A Ga atom (bonded to 5 O; 3.64 Å from the defect) at an O vacancy (charge +2; the missing O was bonded to 2 In and 2 Zn; nearest metals Zn at 1.6 Å, Zn at 1.9 Å, In at 2.5 Å, In at 2.6 Å and Ga at 3.0 Å) in amorphous InGaZnO4 quenched at 270 K/ps was studied in HSE06 on r2SCAN geometries (remark: such values missed their lab check; a learned potential made the glass; includes a lasting rearrangement of the glass), where its NQCC C_Q for Ga-71 equals -15.5 MHz.